DFT results

| Formula | Space group | System | Theory | Result |
|---|---|---|---|---|
| CrAl | Fd-3m | (110) biaxial strain, ε = +3% | LDA | largest atomic spin magnetic moment 0.000 μ_B; energy relative to the unstrained structure 13.64 meV atom⁻¹; avg. in-plane stress (+ = tension) 4.781 GPa |
| PtCo2Ni2Al5 | R3m | - | PET-OMat-S (machine-learned potential) | heat of formation -0.67 eV/atom |